Computed values

According to rev-vdW-DF2, Ni in place of one Ti atom 0.4 Å below the Si/Ti-terminated TiSi(210) surface (axes b < c < a) (remark: this method missed its lab check on pure metals) has a substitution energy (Ni taken from ferromagnetic solid Ni, Ti returned to solid Ti) of 0.82 eV and a segregation energy (from the like site 5.1 Å deep, negative if this site is favored) of -1.33 eV.

At the DFT-r2SCAN level, one impact of a neutral 5 eV H atom on Si(100)-2×1 fully covered by Cl-Si-Si-Cl dimers (vertical incidence, aimed 0.1 Å from the highest Si, line passing 0.75 Å from an Cl at z = +1.9 Å and 0.10 Å from an Si at z = 0 (z up from the top), slab 0 K, at the projectile's peak force) (remark: not checked against measurements; one trajectory, not a mean) shows a potential energy (relative to the slab at rest and the projectile far away) of 3.98 eV.

At the RPBE on r²SCAN geometries level, Zn substituting for vanadium in hexagonal vanadium mononitride [P-6m2] (element-rich limits at μi = μi(pure element) or where a vacancy formation energy reaches zero, other compounds neglected) (remark: not checked against measurements; a structure wasn't relaxed in its final electronic state) shows a solution energy (V-rich, Zn from bulk Zn) of 4.59 eV and a solution energy (N-rich, Zn from bulk Zn) of 2.64 eV.

At the transition-state theory with Eckart tunneling on ωB97M-V//ωB97X-D3(BJ) level, the gas-phase reaction Si(CH3)2(N(CH3)2)2 + SiCl(OSiH3)3 → SiCl(CH3)2(N(CH3)2) + Si(OSiH3)3(N(CH3)2) (second reactant: a molecular model of a chloride; surface modeled: silica) (remark: not checked against measurements; part of the path wasn't followed, so the barrier may be higher) shows a log10 of the rate constant in cm³ molecule⁻¹ s⁻¹ (100 °C, high-pressure limit) of -30.5, a log10 of the rate constant in cm³ molecule⁻¹ s⁻¹ (200 °C, high-pressure limit) of -27.9, a log10 of the rate constant in cm³ molecule⁻¹ s⁻¹ (300 °C, high-pressure limit) of -26.0 and a log10 of the rate constant in cm³ molecule⁻¹ s⁻¹ (400 °C, high-pressure limit) of -24.7.

According to HSE06-D3(BJ)//r²SCAN+rVV10 with a ωB97M-V cluster correction, the reaction Si-O-H* + SiMe3(NMe2) → Si-O-SiMe3* + HNMe2 (next cycle's ligand exchange; following O-H* + SiCl4 → O-SiCl3* + HCl and then O-SiCl3* + H2O → O-SiCl2(OH)* + HCl and then O-SiCl2(OH)* + H2O → O-SiCl(OH)2* + HCl and then O-SiCl(OH)2* + H2O → O-Si(OH)3* + HCl; the grafted Si is bonded to one O of the surface) on α-cristobalite SiO2(101) at a hydroxyl coverage of 4.9 nm⁻² (one OH per silanol Si) (1.63 nm² supercell) (remark: not checked against measurements) has an adsorption energy before reaction (negative if bound) of -0.99 eV, a reaction energy (from the separated reactants to the separated products) of -1.02 eV, a reaction energy (from the separated reactants to the adsorbed products, before desorption) of -1.35 eV and a desorption energy of the gaseous product of 0.33 eV.

According to r²SCAN+rVV10//rev-vdW-DF2, the dissociation of adsorbed NH3 into adsorbed NH2 and H on Ir(111) with 1.9 preadsorbed Cp ligands per nm² (surface cell area 1.61 nm²) (remark: the same calculation in rev-vdW-DF2 missed its lab check on clean surfaces' barriers; the layer has a lower arrangement that the search missed; the clean surface's cell may differ in width) has an energy of the transition state less that on the clean surface, both relative to the gas of 0.18 eV.

At the PBEsol on HSE06 geometries level, a native N interstitial neighboring Y substituting for Al in aluminium nitride (charge 0, spin 1/2, about Cs symmetry, nucleus: Al with 5 N at 1.88 to 1.91 Å, 1.9 Å from the atom with the most spin) shows a quadrupole coupling eQVzz/h of ²⁷Al of 7.26 MHz and a net spin on the atom (in its Voronoi cell) of -0.002 electrons.

According to transition-state theory on RPBE//r²SCAN+rVV10, the reaction N-SiH2Cl* + N → N-SiHCl* + NH (hydrogen abstraction by a radical; following N-H* + SiH2Cl2 → N-SiH2Cl* + HCl; the grafted Si is bonded to one NH of the surface) on β-Si3N4(0001) with 6.0 NH2 and 6.0 NH per nm² (1.50 nm² cell) (remark: not checked against measurements) has a log10 of the rate of crossing the barrier in s⁻¹ (from the gas at 1 Torr, per free site, 100 °C) of 1.4, a log10 of the rate of crossing the barrier in s⁻¹ (from the gas at 1 Torr, per free site, 200 °C) of 2.1, a log10 of the rate of crossing the barrier in s⁻¹ (from the gas at 1 Torr, per free site, 300 °C) of 2.6 and a log10 of the rate of crossing the barrier in s⁻¹ (from the gas at 1 Torr, per free site, 400 °C) of 2.9.